Computed values

LDA predicts that a (001)-oriented film of ZrS2 (zirconium disulfide) (around 13 Å in thickness) has an electron affinity of 5.70 eV.

r²SCAN gives a Ga-for-Cd substitution (Ga_Cd) in stannite-type Cu2CdSiTe4 (1/4 substitution) (remark: doubtful) a total spin moment per cell of 0.481 μB and a highest spin moment of any atom of 0.070 μB.

HSE12 gives a neutral Zn vacancy (V_Zn) in Pd8Zn2As (Immm) (33 atoms/cell) a density of electronic states g(E) within roughly 0.4 eV on either side of the Fermi level of 0.256 states/eV per atom.

SevenNet-0 (machine-learned potential) gives RbGeSbBr6 (P312) a lowest q = 0 optical phonon frequency ν_opt (minus sign if imaginary) of -77.99 1/cm.

PBEsol gives a neutral W vacancy (V_W) in TaW4 (I4/m) (25 atoms/cell) a density of electronic states g(E) within roughly 0.4 eV on either side of the Fermi level of 0.548 states/eV per atom.

HSE06 predicts that a Sn-for-Al substitution (Sn_Al) in Nb2Cr3Al (R-3m) (1/4 substitution) has an energy of substitution of 1.12 eV.

r²SCAN gives a Cu-for-Zn substitution (Cu_Zn) in Ti3ZnN (Cmcm) (dopant: Cu, 25%) a density of electronic states g(E) within roughly 0.4 eV on either side of the Fermi level of 0.668 states/eV per atom.

PBEsol+D3(BJ) gives the (001) surface of ZnAs2 (P43212) (19.3 Å film) an E_vac − E_VBM of 4.58 eV.